Simulation summary

Formula  Case  Theory  Remark  Harm. freq. [cm-1]  Vibrational wavenumber in the harmonic approximation with hydrogen exchanged for deuterium [cm-1]
(101) surface of α-cristobalite SiO2 with 4.9 Q³ silanols/nm²  band of the symmetric Si-C stretch of CH3 bonded to Si (mixed with the symmetric Si-O stretch of O bonded to two Si; one mode per cell) at the reacting site before the step O-SiMe3* + Sn(NMe2)4 → O-Sn(NMe2)3* + SiMe3(NMe2) (earlier: SiMe3(NMe2) binds at O-H and loses NMe2 as HNMe2), 1.6 nm² cell  r²SCAN+rVV10  such values missed their lab check in r2SCAN+rVV10; less sure, as it couples to atoms that were held  600  545